DFT results

1. Y3Si2 (space group P4/mbm): r²SCAN bulk modulus 79 GPa
2. inverse perovskite Sc3InC: r²SCAN+rVV10 bulk modulus 106 GPa
3. Mg2Zn11 (space group Pm-3): r²SCAN bulk modulus 83 GPa
4. Rb4SnO3 (space group Pbca): r²SCAN+rVV10 bulk modulus 27 GPa
5. MnPdO4 (space group P2_1/c): r²SCAN bulk modulus 222 GPa
6. SrIr4Ge5As (space group I222), no spin: r²SCAN bulk modulus 151 GPa
7. Y4BCl5 (space group C2/m): r²SCAN+rVV10 bulk modulus 38 GPa
8. CrSi2-type tantalum digermanide: DFT-LDA bulk modulus 174 GPa
9. Ba2Bi2O5 (space group P2_1/c): r²SCAN bulk modulus 48 GPa
10. OsAl (space group Pm-3m): r²SCAN+rVV10 bulk modulus 261 GPa
11. Sr8PtSi2O14 (space group C2): r²SCAN bulk modulus 92 GPa
12. Li3Au (space group Fm-3m): r²SCAN+rVV10 bulk modulus 38 GPa
13. FeRh6In3 (space group P2_1/m): r²SCAN bulk modulus 186 GPa
14. Sc3CoGe2 (space group Pnma): r²SCAN bulk modulus 89 GPa
15. rhodplumsite (Rh3Pb2S2): r²SCAN bulk modulus 96 GPa
16. Lu2Sn2O7 (space group Fd-3m): r²SCAN bulk modulus 192 GPa